First-principles data

Formula	Symmetry	System	Method	Remark	Static dielectric constant	measured
rhombohedral LiNbO3	R3c, no. 161	biaxially strained by -1% in the (0001) plane	r2SCAN	-	32.9	unstrained LiNbO3 (R3c): static permittivity 28 (single crystal, along polar axis)
YAgSSe	Cmm2	+1.5% uniaxial strain along [010]	r²SCAN+D3(BJ)-ATM	doubtful	17.4	-